SrSnTe2 (space group P4/mmm); r2SCAN+rVV10; bulk over shear modulus: 1.80; longitudinal sound speed: 3.59 km/s; transverse sound speed: 2.03 km/s; mean sound speed: 2.26 km/s; Debye temperature: 206 K; minimum lattice thermal conductivity: 0.40 W/(m K)
La2RhIrAl4 (space group Amm2); r2SCAN; elastic constant (C11): 128 GPa; elastic constant (C12): 81.8 GPa; elastic constant (C13): 58.4 GPa; elastic constant (C22): 175 GPa; elastic constant (C23): 61.5 GPa; elastic constant (C33): 86.9 GPa
C2H12F6N2O6P2U2 (space group P-1); r2SCAN+rVV10; hole mass (along b): 9.8 m_e; hole mass (at 18° from the normal to the bc plane): 44 m_e
Tl2FeBr2F2 (space group C2/m); r2SCAN+U+rVV10; magnetic moment: 0.00 μB per atom
Hf2GaAs3 (space group P-4m2); r2SCAN; nearest neighbours (Ga–As): 2.60 Å; nearest neighbours (Hf–As): 2.75 Å
YCuSn (space group P63/mmc); r2SCAN; volume: 21.9 Å³ per atom
Pd12InSn3 (space group P4/mmm); r2SCAN; interband ε2 (0.5 eV): 37; interband ε2 (0.75 eV): 29; interband ε2 (1 eV): 32; interband ε2 (1.25 eV): 46; interband ε2 (1.5 eV): 51; interband ε2 (2 eV): 30
Cs3VBr6 (space group R-3c); r2SCAN+U+rVV10 shifted to the HSE06 gap; refractive index at 589 nm (across c): 1.77; refractive index at 589 nm (along c): 1.76
LaBiCu2O2Te2 (space group P4mm); r2SCAN; energy above hull: 60 meV/atom; cohesive energy: 4.36 eV/atom; density: 7.89 g/cm³; formation energy with spin-orbit coupling: -1.274 eV/atom
Mn3Ga2Br8 (space group C2/m); r2SCAN+U+rVV10; electron effective mass: 1.50 electron masses
Mg2InGa3 (space group C2/c); r2SCAN; formation energy: -0.04 eV per atom
Sr2InRhO6 (space group P21/c); r2SCAN shifted to the HSE06 gap; theoretical onset above band gap: 0.06 eV; onset of direct absorption at 10 per μm: 1.61 eV; direct absorption at 589 nm: 18 per μm; efficiency of an ideal solar cell 0.5 μm thick by direct absorption: 30.3 %
PdPt3 (space group Cmmm); r2SCAN; permittivity at 633 nm (ε1): -25; permittivity at 633 nm (ε2): 21
C7H11NO4 (space group P21); r2SCAN+rVV10; bulk modulus: 20 GPa
Sc4ZrPt5 (space group P4/mmm); r2SCAN; daylight through a 10 nm film: 53 %; width of hyperbolic range: 0.00 eV; mean interband ε2 from 800 to 2500 nm: 15
Ac2ZnFeO6 (space group C2/m); HSE06; theoretical gap of one spin: 3.60 eV
YCuAu4Zn2 (space group R-3m); r2SCAN; unscreened plasma energy of free electrons: 6.07 eV; least unscreened plasma energy over polarisations: 4.25 eV; lowest plasmon: 11.51 eV; plasmonic quality −ε1/ε2 at 633 nm: 1.3; sunlight absorbed by an opaque piece: 28 %; daylight through a 10 nm film: 31 %
YRh2In (space group Fm-3m); r2SCAN; formation energy: -0.81 eV per atom
Sr9Bi3N2 (space group P-3m1); r2SCAN+rVV10; mean Bader charge (Sr): 1.26 e; mean Bader charge (Bi): -2.16 e; mean Bader charge (N): -2.01 e
Ca2CuZn (space group P4/mmm); r2SCAN; permittivity at 633 nm (ε1): -3.3; permittivity at 633 nm (ε2): 5.7
YbAgSe2 (space group P212121); r2SCAN+rVV10; mean Bader basin volume (Ag): 21.0 Å³; mean Bader basin volume (Yb): 15.2 Å³; mean Bader basin volume (Se): 29.7 Å³
Nd2ReC2 (space group Pnma); r2SCAN; absorption of a small sphere in water (400 to 700 nm): 17 μm²/μm³; absorption of a small sphere in water (700 to 1350 nm): 6.2 μm²/μm³
Cs3Pm2YS6 (space group C2/m); HSE06 (remark: 4f levels left out); theoretical band gap: 3.01 eV
La2Zn4GeSi3 (space group P-4m2); r2SCAN; mean Bader charge (La): 1.53 e; mean Bader charge (Zn): -0.04 e; mean Bader charge (Ge): -0.62 e; mean Bader charge (Si): -0.77 e